First-principles data

## aqueous conversion of [Hg(C2H5NO2)(OH)]⁺ (distorted T-shaped, singlet, ligand bound by 1 amine N and 1 carboxyl O, protonated at carboxyl O) to [Hg(C2H5NO2)(OH)(H2O)]⁺ (T-shaped, singlet, ligand bound by 1 carboxyl O, protonated at amine N), balanced by liquid water; ligand, in any protonation state: glycinate
PBE0-D3(BJ)/SMD//B3LYP-D4 with no outer waters results
remark: not checked against measurements
ΔG⦵ at 25 °C: 12.4 kJ mol⁻¹

## the aqueous conversion of [Al(C4H4O6)(H2O)4]⁺ (octahedral, singlet, ligand bound by 1 alcohol O and 1 carboxyl O, protonated at alcohol O and carboxyl O) to [Al(C4H4O6)(H2O)3]⁺ (octahedral, singlet, ligand bound by 1 alcohol OH and 2 carboxyl O, protonated at alcohol O and coordinated alcohol O), balanced by liquid water; ligand, in any protonation state: L-tartrate
ωB97M-V/SMD//B3LYP-D4 with no outer waters results
remark: not checked against measurements
ΔG⦵ at 25 °C: 3.9 kJ mol⁻¹

## aqueous conversion of [RuF2(OH)3(H2O)]⁻ (octahedral, triplet) to [RuF2(OH)3]⁻ (trigonal bipyramidal, singlet), balanced with H2O(l)
ωB97M-V/SMD//B3LYP-D4 with no outer waters results
remark: not checked against measurements
ΔG⦵ at 25 °C: 16.8 kJ mol⁻¹

## aqueous conversion of [Ta(C4H4O6)(OH)3(H2O)] (distorted octahedral, singlet, ligand bound by 1 alcohol O and 1 carboxyl O, protonated at alcohol O and carboxyl O) to [Ta(C4H4O6)(OH)3(H2O)2] (pentagonal bipyramidal, singlet, ligand bound by 1 alcohol O and 1 carboxyl O, protonated at alcohol O and carboxyl O), balanced by liquid water; ligand, in any protonation state: L-tartrate
PBE0-D3(BJ)/SMD//B3LYP-D4 with no outer waters results
remark: not checked against measurements
ΔG⦵ at 25 °C: 37.8 kJ mol⁻¹

## aqueous conversion of [Zr(NH2O)(OH)(H2O)5]²⁺ (distorted dodecahedral, singlet, ligand bound by 1 O on N and 1 amine N) to [Zr(NH2OH)(OH)2(H2O)3]²⁺ (octahedral, singlet, ligand bound by 1 O on N, protonated at amine N), balanced by liquid water; ligand, in any protonation state: hydroxylamine
r2SCAN-D4/SMD//B3LYP-D4 with no outer waters results
remark: not checked against measurements
ΔG⦵ at 25 °C: 9.4 kJ mol⁻¹

## aqueous conversion of [Cd(C2H6O7P2)(H2O)4] (octahedral, singlet, ligand bound by 2 phosphoryl O, protonated at alcohol O and phosphoryl O ×2) to [Cd(C2H6O7P2)(H2O)5] (octahedral, singlet, ligand bound by 1 phosphoryl O, protonated at alcohol O and phosphoryl O ×2), balanced by liquid water; ligand, in any protonation state: 1-hydroxyethane-1,1-diphosphonate
ωB97M-V/SMD//B3LYP-D4 with 12 explicit outer waters and a learned potential's vibrations results
remark: not checked against measurements; unsure by about 10 kJ/mol
ΔG⦵ at 25 °C: 16.0 kJ mol⁻¹

## aqueous conversion of [Sn(C5H7O2)(H2O)2]⁺ (distorted seesaw, singlet, ligand bound by 2 carbonyl O) to [Sn(C5H7O2)(H2O)]⁺ (trigonal pyramidal, singlet, ligand bound by 2 carbonyl O), balanced by liquid water; ligand, in any protonation state: acetylacetonate
LC-ωPBE-D3(BJ)/SMD//B3LYP-D4 with no outer waters results
remark: not checked against measurements
ΔG⦵ at 25 °C: 2.1 kJ mol⁻¹

## aqueous conversion of [B(C3H3O4)(OH)2(H2O)] (tetrahedral, singlet, ligand bound by 1 carboxyl O, protonated at carboxyl O) to [B(C3H2O4)(OH)] (trigonal planar, singlet, ligand bound by 2 carboxyl O), balanced by liquid water; ligand, in any protonation state: malonate
r2SCAN-D4/SMD//B3LYP-D4 with no outer waters results
remark: not checked against measurements
ΔG⦵ at 25 °C: -4.2 kJ mol⁻¹

## aqueous conversion of [Hg(CH3N5)(OH)(H2O)2]⁺ (distorted seesaw, singlet, ligand bound by 1 ring N, protonated at ring N) to [Hg(CH3N5)(OH)]⁺ (linear, singlet, ligand bound by 1 ring N, protonated at ring N), balanced by liquid water; ligand, in any protonation state: 5-aminotetrazolate
PBE0-D3(BJ)/SMD//B3LYP-D4 with no outer waters results
remark: not checked against measurements
ΔG⦵ at 25 °C: -9.2 kJ mol⁻¹

## aqueous conversion of [ZrF5(H2O)]⁻ (octahedral, singlet) to [ZrF5(H2O)2]⁻ (pentagonal bipyramidal, singlet), balanced with H2O(l)
ωB97M-V/SMD//B3LYP-D4 with no outer waters results
remark: not checked against measurements
ΔG⦵ at 25 °C: 16.5 kJ mol⁻¹

## aqueous conversion of [Cu(C2H3O2)2(H2O)3] (square pyramidal, doublet, ligand bound by 2 carboxyl O) to [Cu(C2H3O2)2(H2O)4] (octahedral, doublet, ligand bound by 2 carboxyl O), balanced by liquid water; ligand, in any protonation state: acetate
r2SCAN-D4/SMD//B3LYP-D4 with no outer waters results
remark: not checked against measurements
ΔG⦵ at 25 °C: 9.9 kJ mol⁻¹

## aqueous conversion of [Cu(S2O3)(H2O)3] (square pyramidal, doublet, ligand bound by 1 S and 1 sulfuryl O) to [Cu(S2O3)(H2O)2] (square planar, doublet, ligand bound by 1 S and 1 sulfuryl O), balanced by liquid water; ligand, in any protonation state: thiosulfate
LC-ωPBE-D3(BJ)/SMD//B3LYP-D4 with no outer waters results
remark: not checked against measurements
ΔG⦵ at 25 °C: 5.0 kJ mol⁻¹

## the aqueous conversion of [MoO2(O2)(H2O)2] (roughly trigonal prismatic, singlet, ligand bound by 2 O) to [MoO(O2)(OH)2(H2O)] (octahedral, singlet, ligand bound by 2 O), balanced by liquid water; ligand, in any protonation state: peroxide
ωB97M-V/SMD//B3LYP-D4 with no outer waters results
remark: not checked against measurements
ΔG⦵ at 25 °C: 1.2 kJ mol⁻¹

## the aqueous conversion of [CeF2(H2O)6]⁺ (dodecahedral, doublet) to [CeF2(H2O)4]⁺ (octahedral, doublet), balanced by liquid water
ωB97M-V/SMD//B3LYP-D4 with no outer waters results
remark: not checked against measurements
ΔG⦵ at 25 °C: -0.7 kJ mol⁻¹

## the aqueous conversion of [VO(C6H5O2)(OH)(H2O)2]⁺ (distorted octahedral, singlet, ligand bound by 1 phenolic O and 1 phenolic OH, protonated at coordinated phenolic O) to [VO2(C6H6O2)(H2O)3]⁺ (octahedral, singlet, ligand bound by 1 phenolic OH, protonated at coordinated phenolic O and phenolic O), balanced by liquid water; ligand, in any protonation state: catecholate
ωB97M-V/SMD//B3LYP-D4 with no outer waters results
remark: not checked against measurements
ΔG⦵ at 25 °C: 31.2 kJ mol⁻¹

## aqueous conversion of [Zr(H3SiO4)(OH)(H2O)6]²⁺ (dodecahedral, singlet, ligand bound by 1 O, protonated at O ×3) to [Zr(H3SiO4)(OH)(H2O)5]²⁺ (pentagonal bipyramidal, singlet, ligand bound by 1 O, protonated at O ×3), balanced by liquid water; ligand, in any protonation state: silicate
ωB97M-V/SMD//B3LYP-D4 with 12 explicit outer waters and a learned potential's vibrations results
remark: not checked against measurements; unsure by about 10 kJ/mol
ΔG⦵ at 25 °C: 17.0 kJ mol⁻¹